Simulation summary

formula	symmetry	case	method	remark	result
NdPd2O4	I41/a	-	DFT (r2SCAN)	-	volume 12.5 Å3/atom
CuHg2GaSe4	I-4	-	r2SCAN+rVV10	-	modulus of rigidity 20 GPa; Young modulus 54 GPa
orthorhombic ZrGeTe$_{4}$	Cmc2$_{1}$, no. 36	wavelength: 940, thickness: 600, diameter: 5, bias: 1.2, gap: HSE06, bands: hse06	HSE06, with r2SCAN's spin-orbit correction	-	theoretical bandgap of the photodiode absorber 0.65 eV
tetragonal Ba$_{2}$ZnSi$_{2}$O$_{7}$	P-42$_{1}$m, no. 113	-	r2SCAN+U	-	net spin moment 0.00 μB per atom
Sr7Au3	P63mc	-	DFT (r2SCAN)	-	incompressibility 23 GPa
tetragonal Ti$_{4}$MoN$_{4}$	I4/m, no. 87	-	DFT (r2SCAN)	-	enthalpy of formation -1.63 eV/atom
D019 Fe$_{3}$Ge	-	j: 1.05, double counting: fixed, bands: r2scan, kelvin: 600	r2SCAN+DMFT at 600 K with J = 1.05 eV and a fixed double counting, paramagnetic, with an assumed rate for phonons	-	DMFT resistivity in the paramagnetic state at 600 K 137 micro-ohm cm; paramagnetic DMFT Seebeck coefficient at 600 K -5.2 uV/K
monoclinic La$_{2}$PtSi$_{2}$	C2/m, no. 12	-	DFT (r2SCAN)	the magnetic order is undecided	net spin moment 0.06 μB per atom